Within DFT (PBE), trigonal La2CI2 (P-3m1) is found to have a formation energy of -0.86 eV per atom.

CsTl2I5 (R3) was studied in r2SCAN+rVV10, where its formation energy equals -0.74 eV per atom.

orthorhombic YScSe3 (Fdd2) was studied in r2SCAN+rVV10, where its formation energy equals -2.07 eV per atom.

monoclinic Tm4Nb2O11 (Cm) was studied in DFT (PBE), where its formation energy equals -3.28 eV per atom.

orthorhombic Ca2Pt2Hg (Immm) was studied in r2SCAN meta-GGA, where its formation energy equals -0.89 eV per atom.

Within HSEsol, orthorhombic Cs2PtSb2 (Cmcm) is found to have a formation energy of -0.44 eV per atom.

Within r2SCAN meta-GGA, monoclinic NaMn5O8 (Cm) is found to have a formation energy of -2.04 eV per atom.

Within r2SCAN meta-GGA, orthorhombic GdFe4Ga2Al6 (Immm) is found to have a formation energy of -0.34 eV per atom.

tetragonal Si (P41212) was studied in r2SCAN meta-GGA, where its formation energy equals 0.05 eV per atom.

tetragonal Mn3RuN (P-4m2) was studied in DFT (PBE), where its formation energy equals -0.14 eV per atom.

tetragonal Ca3ZnN4 (P4/nmm) was studied in r2SCAN meta-GGA, where its formation energy equals -0.73 eV per atom.

rhombohedral RbWF7 (R3m) was studied in HSE06 hybrid DFT, where its formation energy equals -2.85 eV per atom.

tetragonal SrPd2AuSb (P4/nmm) was studied in r2SCAN meta-GGA, where its formation energy equals -0.68 eV per atom.

Within r2SCAN meta-GGA, BaPt2 (Fd-3m) is found to have a formation energy of -0.86 eV per atom.

rhombohedral Rb2Fe2O3F2 (R32) was studied in DFT (PBE), where its formation energy equals -1.89 eV per atom.

Within r2SCAN+U, tetragonal Rb3Co4O8 (P-4) is found to have a formation energy of -1.29 eV per atom.

Measurements on TlF3 (Pnma) find a formation enthalpy of -573.2 kJ/mol (298 K). hexagonal TlF3 (P63/m) was studied in HSE06 hybrid DFT, where its formation energy equals -1.79 eV per atom.

Within r2SCAN+U, monoclinic Ca2FeRhO6 (P21/c) is found to have a formation energy of -2.12 eV per atom.

Within r2SCAN+rVV10, tetragonal ordered Rb0.5Na0.5MnP (P4/nmm) is found to have a formation energy of -0.68 eV per atom.

RbLi3TiS4 (I222) was studied in r2SCANh, where its formation energy equals -1.49 eV per atom.

Within r2SCAN meta-GGA, MgSbO3(OH) (Pm) is found to have a formation energy of -1.89 eV per atom.

Within r2SCAN meta-GGA, monoclinic Cs2AgH3 (C2/m) is found to have a formation energy of -0.18 eV per atom.

monoclinic Tl2YBiSe4 (C2/c) was studied in r2SCAN+rVV10, where its formation energy equals -1.05 eV per atom.

In experiments on CeO2 (Fm-3m), the formation enthalpy is -1089 kJ/mol, or -3.7622 eV/atom (298 K). ceria (CeO2) (Fm-3m) was studied in r2SCAN meta-GGA, where its formation energy equals -3.72 eV per atom.